We ran SevenNet-0 (machine-learned potential) on Ge2 O6 Si1 Zr1 (space group P4/mmm) (remark: without LO-TO splitting) and found that its highest Γ-point phonon frequency is 961 1/cm.